With r2SCAN+rVV10, we obtain for one CH4 molecule in amorphous SiO2 of low density (at one cell's lowest site, centred 3.45 Å from the nearest atom of the undisturbed glass, closest contact H to O 2.72 Å, at rest) (remark: the glass is a bond-switching model) a sum of the net Bader charges of the molecule's atoms of 0.01 e, a maximum intramolecular bond length d_max of 1.093 Å, a maximum displacement magnitude among the glass matrix atoms of 0.01 Å and an E_strain (glass) of 0.00 eV.